Calculated properties

Ni₅Zn₂Sb in I4/mmm / r2SCAN / Vzz(Zn): -1.50 ×10²¹ V/m² / EFG asymmetry parameter η at the Zn site: 0.00 / absolute value of eQV_zz/h at the zinc nucleus: 4.44 MHz / highest Zn NQR frequency: 1.33 MHz / Vzz(Sb): 1.21 ×10²¹ V/m² / EFG asymmetry parameter η at the Sb site: 0.00
Ba2PtAg3 in Fmmm / r2SCAN / real dielectric function ε1(633 nm): 1.4 / imaginary part of the dielectric function at 633 nm: 12
La5Pd5Ag2 in C2/m / r2SCAN / average volume per atom: 25 Å3/atom
Ba₂CdTe₂F₂ in P4̄m2 / r2SCAN+rVV10 shifted to the HSE06 gap / refractive index in the long-wavelength limit: 2.30 / high-frequency dielectric constant ε∞: 5.29 / real refractive index (589 nm): 2.46 / Δn (long-wavelength limit): 0.064 / birefringence at 589 nm: 0.100 / absorption threshold for vertical transitions at α = 1 μm⁻¹: 2.75 eV